Simulation summary

1. TeO3 (space group R-3c), Mn substituting for Te, 25% Mn: r2SCAN+rVV10 total magnetization of the cell 1 μB, largest atomic spin magnetic moment 2.042 μB
2. W2N3, O substituting for N (3-fold site) in a sheet, 1 in 21: r2SCAN substitutional energy -3.19 eV
3. Zn2AuY4Mg (space group R-3m), neutral magnesium vacancy (V_Mg), 32-site supercell: PBEsol density of states N(E) averaged over approximately E_F ± 0.4 eV 0.888 states/eV per atom
4. Ni3CuIrTa (space group R3m): r2SCAN heat of formation -0.26 eV atom⁻¹
5. PtZnIn (space group F-43m), (110) surface, 8.7 Å film: HSE06 (remark: doubtful: the k-mesh, or the interpolation on it, may be too coarse) density of states N(E) averaged over approximately E_F ± 0.2 eV 0.374 states/eV per atom
6. CoGe2 (space group I4/mcm), (101) surface, 3.8 Å film: PBEsol+DMFT highest long-lived on-site d-electron moment in the paramagnetic (PM) phase 0.307 μB, instantaneous d-shell moment (maximum over sites) 1.400 μB, quasiparticle mass enhancement 1.511
7. Hf3P (space group I-4): optB88-vdW density of states N(E) averaged over approximately E_F ± 0.4 eV 0.697 states/eV per atom
8. InRuZr6 (space group R-3): PBEsol C33 188.8 GPa, C44 47.43 GPa, Poisson's ratio ν_H in the Hill approximation 0.298, longitudinal acoustic velocity (polycrystalline average) 4.732 km/s, polycrystalline transverse sound velocity 2.537 km/s, Debye temperature (elastic) 307.1 K
9. V2BiYO8 (space group I-4m2): HSE06 incompressibility 130 GPa
10. ZrPS (space group C2/m), neutral N interstitial, 30-atom cell, from the pure elements: HSE06 (remark: doubtful: it includes the strain energy of another functional's geometry) defect formation enthalpy ΔH_f 0.31 eV
11. ZrGeO4 (space group I41/amd): SevenNet-l3i5+D3(BJ) (machine-learned potential) C44 76.78 GPa, Poisson's ratio ν_H in the Hill approximation 0.323, longitudinal acoustic velocity (polycrystalline average) 7.642 km/s, polycrystalline transverse sound velocity 3.911 km/s, Debye temperature (elastic) 569.6 K
12. InBiSb2Se6 (space group Cm), nanosheet, 2 ML: rVV10 cleavage energy 0.42 J m⁻²
13. Si2Ge (space group P43212): r2SCAN D_calc 3.737 g/cc, avg. NN distance r_NN 2.398 Å, lattice parameter a 5.769 Å, c lattice constant 6.878 Å, mean Ge–neighbor distance (4 nearest neighbors) 2.423 Å, mean Si–neighbor distance (4 nearest neighbors) 2.405 Å
14. LaC8 (space group P6/mmm), (10-11) surface plane, 9.5 Å thick film: LDA work function 2.35 eV
15. Ga2NbTa2 (space group P4/mbm), (100) surface plane, 10.3 Å thick film: r2SCAN calculated E_g 0.00 eV
16. Ba5Au2Ga (space group Fmmm), Ag substituting for Au, 1 in 8: PBEsol lattice parameter a 12.31 Å, lattice constant b 12.31 Å, c lattice constant 15.48 Å, average distance from the dopant site to its nearest neighbor 2.885 Å, atomic volume change ΔΩ/Ω_0 0.398 %